Calculated properties

Q: What does r2SCAN+rVV10 give for Fm-3m AcH2(110) on Pmmn CuTe(001)?
A: The work of separation is 1.10 J/m², the shortest distance across is 3.09 Å and the contact potential is -2.76 eV.

Task: estimate the r2SCAN+rVV10 result for I-42d ZnSnAs2(100) on F-43m BeTe(100), fit 2.
Answer: work of separation 1.67 J/m², shortest distance across 2.23 Å and interface dipole -0.75 eV